When decohesion between adjacent (110) planes in cubic BP (F-43m, #216) (cut between atomic planes 1.60 Å apart, with B and P outermost on both sides) is calculated with r2SCAN meta-GGA (remark: on a k-mesh that may miss the band edges), the calculated band gap (at a rigid opening of 1.4 Å) is 0.32 eV, the calculated band gap (at a rigid opening of 1.9 Å) is 0.29 eV, the calculated band gap (at a rigid opening of 2.6 Å) is 0.35 eV and the calculated band gap (at a rigid opening of 3.6 Å) is 0.34 eV.